## clean NiAl(110), Cl atom (bonded to Al, and to Al of the surface; one of 2 alike) of intact adsorbed AlCl3, coverage 1.08 per nm²
r²SCAN+rVV10 results
Cl–Al bond length: 2.25 angstrom
Cl–Al(surf) bond length: 2.46 angstrom
z coordinate relative to the highest non-hydrogen atom of the slab without adsorbate: 2.6 angstrom

## AlN(0001) with NH3 adsorbed on a quarter of the first-layer Al atoms and NH2 on all the others, Cl atom (bonded to Al of the surface; accepting 4 H bonds from N) of reacted SiCl4 (split into Cl3H2NSi (with NH2 from the slab, with no bond to the surface) and Cl (on Al)), coverage 1.00 per nm²
r²SCAN+rVV10 results
remark: the slab has an unscreened polarization field; other products may be lower
Cl–Al(surf) bond length: 2.22 angstrom
smallest hydrogen–acceptor separation in hydrogen bonds donated to this atom by nitrogen: 2.28 angstrom
z coordinate relative to the highest non-hydrogen atom of the slab without adsorbate: 0.3 angstrom

## bare RuAl(110), Cl atom (bonded to Al and 2 Ru of the surface) of reacted SiHCl3 (split into Cl2Si (on Ru), H (on Ru) and Cl (on Al and Ru)), coverage 1.00 per nm²
r²SCAN+rVV10 results
remark: other products may be lower
Cl–Al(surf) bond length: 2.43 angstrom
shortest Cl–Ru_surf bond distance: 2.44 angstrom
longest Cl–Ru bond length to the surface: 2.47 angstrom
z coordinate relative to the highest non-hydrogen atom of the slab without adsorbate: 1.9 angstrom